First-principles data

Crystal; Symmetry; Case; Method; Remark; Result; experiment
spinel magnesium orthosilicate; -; under biaxial strain of -3.6% in the (001) plane; r²SCAN; -; theoretical minimum direct band gap 6.354 eV; unstrained Mg2SiO4 (forsterite, Pnma): band gap = 8.7 eV (300 K, normal-incidence specular reflectance)
Ca2AuAs; Fm-3m; fixed Ca2AuSb cell; HSE06; -; theoretical minimum direct band gap 0.313 eV; -
Ga2AlAs3; P31m; -; HSE06; -; theoretical minimum direct band gap 1.518 eV; -
half-Heusler HfPtGe; F-43m; +0.8% biaxial strain in the (111) plane; HSE06; -; theoretical minimum direct band gap 1.880 eV; -
ScInAl2N4; C2/m; P = 4 GPa; HSE06; -; theoretical minimum direct band gap 3.294 eV; -
Pb6CdTe7; I4/mmm; -; LC-ωPBE; -; theoretical minimum direct band gap 4.856 eV; -
InAlS3; R3m; -; r²SCAN+D3(BJ); -; theoretical minimum direct band gap 2.438 eV; -
ZnGeS2; P3m1; -; LDA; -; theoretical minimum direct band gap 1.396 eV; -
HfSnS4; C2/m; -; PBEsol; doubtful: the gap is so narrow that the bands may be crossed or inverted; theoretical minimum direct band gap 0.591 eV; -
RbCsAg3AuSb2; Cm; -; HISS+SOC; -; theoretical minimum direct band gap 1.551 eV; -
ordered Ge0.5Si0.5O2; Cmmm; under biaxial strain of -3% in the (001) plane; HSEsol; -; theoretical minimum direct band gap 5.691 eV; -
Sr2RuH6; Fm-3m; (001) plane strained biaxially by +3%, remaining dimensions unchanged; r²SCAN+D3(BJ)-ATM; -; theoretical minimum direct band gap 2.546 eV; -
LiTaRuSi; F-43m; -; PBEsol; -; theoretical minimum direct band gap 1.641 eV; -
InAl3AsSb3; Cm; under biaxial strain of +2% in the (001) plane; HSE06; -; "theoretical minimum direct band gap 0.875 eV; strain-induced change in total energy 7.177 meV atom⁻¹; mean in-plane stress (negative in compression) 1.952 GPa"; -
InAl2N3; P-3m1; +1.6% uniaxial strain along [11-20]; WC; -; theoretical minimum direct band gap 2.803 eV; -
BeHgS2; P-4m2; -; DD-RSH-CAM; -; theoretical minimum direct band gap 2.306 eV; -